Calculated properties

When Ar at the Σ7 (21-30)[0001] symmetric tilt grain boundary in hcp Ru (one solute atom per 0.61 nm²) is calculated with GGA-PBEsol (remark: the same calculation in r2SCAN missed its lab check), the segregation energy from a substitutional site in bulk Ru (negative if bound) (most stable site) is -3.00 eV.
When Cl at the coincidence boundary between Ru (0001) and WC-prototype TaN (0001) terminated by N (substituting at the Ru site of greatest compression, areal density one solute per 1.01 nm², 16:13 cell matching, rotation angle 13.9°, TaN in-plane strains of 2.2% and 2.2%) is calculated with r²SCAN (remark: not checked against measurements; an idealized interface, with no sites tried inside the TaN), the segregation energy from a substitutional site in bulk Ru (negative if bound) is -1.93 eV.